Calculated properties

Formula, Space group, Case, Theory, Density of states within about 0.4 eV of the Fermi energy [states/eV per atom]
NiGa₂Al, P2₁/m, "neutral point defect Al_{Ni}, supercell of 24 atoms", DFT-HSE06, 0.256